Simulation summary

| compound | case | functional | remark | result |
|---|---|---|---|---|
| hydrogenated silicon-rich silicon nitride (SRN, a-SiN:H, H atomic fraction 13%) represented by Si52N56H16 | reaction Si-Si + NH3 → Si-NH2 + H-Si of one molecule with one Si-Si bond, 3 typical bonds, averaged | r2SCAN+rVV10 | barely checked against measurements; the glass is a bond-switching model; probably about 0.2 eV too low, to judge by coupled cluster on molecules; many such bonds gave no path; at some sites a higher saddle may lie on the way; at some sites it includes the molecule's move from another atom, where it may react more easily | barrier to reaction from the molecule's energetically most favourable state beside the bond 2.02 eV |
| Si(100)-(2×1), with one H on each dimer atom | reaction Si-H* + BCl3 → Si-Cl* + BHCl2 (ligand's swap with surface hydrogen), 1.18 nm² cell | r2SCAN+rVV10 | not checked against measurements | activation energy from the adsorbed state 0.64 eV; E(TS) − E(separated reactants) 0.37 eV; backward activation energy from the adsorbed product complex 0.69 eV; overall activation energy (maximum energy increase from any state to any later state, including desorption) 0.64 eV |